First-principles data

## hexagonal TiV2 [P63/mmc], (10-10) face, 4.3 Å thick layer
r²SCAN+D3(BJ) results
electronic DOS in a window of about ±0.2 eV centered on the Fermi energy: 1.298 states/eV per atom

## hexagonal Pd2AgZn6 [P-62m]
vdW-DF-C09 results
electronic DOS in a window of about ±0.2 eV centered on the Fermi energy: 0.286 states/eV per atom

## monoclinic Sc5ZrN6 [C2/m], (010) face, 14.3 Å thick layer
DFT-LDA results
electronic DOS in a window of about ±0.2 eV centered on the Fermi energy: 0.151 states/eV per atom

## hexagonal Mg4In3 [P63/m], (0001) face, 7.9 Å thick layer
HSE06 hybrid DFT results
remark: doubtful
electronic DOS in a window of about ±0.2 eV centered on the Fermi energy: 0.334 states/eV per atom

## Ti4MnIr, slab model of the (110) surface, t ≈ 8 Å, outermost Ir atoms replaced with Co
HISS results
electronic DOS in a window of about ±0.2 eV centered on the Fermi energy: 0.429 states/eV per atom

## tetragonal ScNb2Si2 [P4/mbm], (100) face, 13.7 Å thick layer
BEEF-vdW results
electronic DOS in a window of about ±0.2 eV centered on the Fermi energy: 0.776 states/eV per atom

## monoclinic ordered Ba0.5Sr1.5Cu [C2/m], (110) face, 12.5 Å thick layer
GGA-PBEsol results
electronic DOS in a window of about ±0.2 eV centered on the Fermi energy: 0.866 states/eV per atom

## orthorhombic Y6Zn5Al [Cmmm], (010) face, 22.5 Å thick layer
r2SCAN meta-GGA results
electronic DOS in a window of about ±0.2 eV centered on the Fermi energy: 0.811 states/eV per atom

## LaIrZn [Pnma], (010) surface, 8.3 Å film
GGA-PBEsol results
electronic DOS in a window of about ±0.2 eV centered on the Fermi energy: 0.408 states/eV per atom

## rhombohedral Hf2NbMoC4 [R3m], (11-20) face, 4.8 Å thick layer
r2SCAN meta-GGA results
electronic DOS in a window of about ±0.2 eV centered on the Fermi energy: 0.396 states/eV per atom

## orthorhombic NbRh [Pmma], (001) face, 4.8 Å thick layer
HSE06 hybrid DFT results
remark: doubtful
electronic DOS in a window of about ±0.2 eV centered on the Fermi energy: 0.598 states/eV per atom

## hexagonal GaAl2C [P63/mmc], (10-10) face, 10.6 Å thick layer
GAM results
electronic DOS in a window of about ±0.2 eV centered on the Fermi energy: 0.237 states/eV per atom

## rhombohedral Co5Te6 [R-3], (10-11) face, 16.2 Å thick layer
r2SCAN meta-GGA results
electronic DOS in a window of about ±0.2 eV centered on the Fermi energy: 0.729 states/eV per atom

## rhombohedral MoPd3 [R-3m]
HISS results
electronic DOS in a window of about ±0.2 eV centered on the Fermi energy: 0.673 states/eV per atom
Fermi-surface average of vF: 5.998 10⁵ m/s

## monoclinic YCu3P2 [C2/m], (001) face, 19.0 Å thick layer
HSEsol results
electronic DOS in a window of about ±0.2 eV centered on the Fermi energy: 0.180 states/eV per atom

## ScInAl, slab model of the (11-20) surface, roughly 14 angstroms thick
optB88-vdW results
electronic DOS in a window of about ±0.2 eV centered on the Fermi energy: 0.523 states/eV per atom

## trigonal VTaCSe2 [P3m1], freestanding sheet, 1 monolayer
MS-PBEl results
electronic DOS in a window of about ±0.2 eV centered on the Fermi energy: 0.211 states/eV per atom

## MoPt2 [Immm], (110) surface, 11.3 Å film
HSE06 hybrid DFT results
electronic DOS in a window of about ±0.2 eV centered on the Fermi energy: 0.574 states/eV per atom

## EuRu2As2, slab model of the (101) surface, t ≈ 8 Å, outermost As atoms replaced with P
HSE06 hybrid DFT results
electronic DOS in a window of about ±0.2 eV centered on the Fermi energy: 0.470 states/eV per atom
degree of spin polarisation around EF: 33.86 %
maximum local spin moment: 6.963 μ_B

## Ta4N5, slab model of the (100) surface, t ≈ 14 Å, outermost N atoms replaced with C
HSE06 hybrid DFT results
electronic DOS in a window of about ±0.2 eV centered on the Fermi energy: 0.210 states/eV per atom

## tetragonal Mg4ZrAg5 [P4/mmm], (110) face, 8.9 Å thick layer
GAM results
remark: doubtful
electronic DOS in a window of about ±0.2 eV centered on the Fermi energy: 0.644 states/eV per atom

## trigonal ordered Hf1.5Zr0.5BiP [P3m1], (11-20) face, 3.8 Å thick layer
HSE06 hybrid DFT results
remark: doubtful
electronic DOS in a window of about ±0.2 eV centered on the Fermi energy: 0.406 states/eV per atom

## hexagonal La3PdGa3Ge2 [P-62m], (10-10) face, 6.3 Å thick layer
GGA-PBEsol results
electronic DOS in a window of about ±0.2 eV centered on the Fermi energy: 0.425 states/eV per atom

## tetragonal Ru2CoNi2Al5 [P4mm], (110) face, 4.2 Å thick layer
r2SCAN meta-GGA results
electronic DOS in a window of about ±0.2 eV centered on the Fermi energy: 0.794 states/eV per atom

## tetragonal Ta8Sn [I4/mmm]
HSE06 hybrid DFT results
electronic DOS in a window of about ±0.2 eV centered on the Fermi energy: 0.768 states/eV per atom

## orthorhombic VPd2 [Immm], (100) face, 12.1 Å thick layer
GGA-PBEsol results
electronic DOS in a window of about ±0.2 eV centered on the Fermi energy: 0.954 states/eV per atom

## monoclinic CoPtSe4 [P2/m], freestanding sheet, 2 ML
optPBE-vdW results
electronic DOS in a window of about ±0.2 eV centered on the Fermi energy: 0.719 states/eV per atom

## hexagonal ZrPdSi [P-62m], (10-10) face, 17.1 Å thick layer
r²SCAN+SOC results
electronic DOS in a window of about ±0.2 eV centered on the Fermi energy: 0.491 states/eV per atom

## orthorhombic Nb11Mo [Cmmm], (010) face, 20.8 Å thick layer
BEEF-vdW results
electronic DOS in a window of about ±0.2 eV centered on the Fermi energy: 1.383 states/eV per atom

## cubic HfTiMoNi [F-43m], (110) face, 6.6 Å thick layer
HISS results
electronic DOS in a window of about ±0.2 eV centered on the Fermi energy: 0.623 states/eV per atom

## hexagonal La3CSb [P63/mmc], (10-10) face, 6.0 Å thick layer
r²SCAN+SOC results
electronic DOS in a window of about ±0.2 eV centered on the Fermi energy: 1.079 states/eV per atom

## ScPtNiGa [P63mc], (10-10) surface, 10.8 Å film
optPBE-vdW results
electronic DOS in a window of about ±0.2 eV centered on the Fermi energy: 0.562 states/eV per atom